Calculated properties

compound; space group; theory; result
CrO(PO4); Pnma; r²SCAN+rVV10; "theoretical density 3.36 g/cm³; energy relative to competing phases 11 meV atom⁻¹; crystal binding energy relative to isolated atoms 5.21 eV per atom"
rhombohedral Pr2MgGeO6; R-3, No. 148; HSE; "theoretical density 6.86 g/cm³; energy relative to competing phases 3 meV atom⁻¹"
triclinic CuFe2(PO4)3; P-1, No. 2; r²SCAN+U; bulk modulus 117 GPa
orthorhombic Cu2SiSeS2; Imm2, No. 44; B3LYP; "theoretical lowest direct bandgap 1.61 eV; theoretical band gap including spin-orbit coupling 1.58 eV; theoretical density 4.14 g/cm³; energy relative to competing phases 7 meV atom⁻¹"